Task: estimate the DFT-r2SCAN result for La2Ni [C2/m].
Answer: density of electronic states g(E) within roughly 0.4 eV on either side of the Fermi level 1.119 states/eV per atom

Task: estimate the AM05 result for Au_Sc^0 in AlZn2Au4Sc [R-3m] (supercell size: 32 atoms).
Answer: density of electronic states g(E) within roughly 0.4 eV on either side of the Fermi level 0.345 states/eV per atom